{"formula": "CsZn4P3", "sg": "P4/mmm", "xc": "r2SCAN with spin–orbit coupling", "Δ_SO [eV]": 0.052, "valence-band spin-splitting energy [meV]": 0.00, "k-linear spin-splitting coefficient of the valence band [eV Å]": 0.00, "conduction band spin-splitting energy [meV]": 0.00, "conduction-band spin-splitting constant α [eV Å]": 0.00}
{"formula": "CuScSe2", "sg": "P3m1", "xc": "r2SCAN with spin–orbit coupling", "Δ_SO [eV]": 0.21, "valence-band spin-splitting energy [meV]": 0.00, "k-linear spin-splitting coefficient of the valence band [eV Å]": 0.08, "conduction band spin-splitting energy [meV]": 0.00}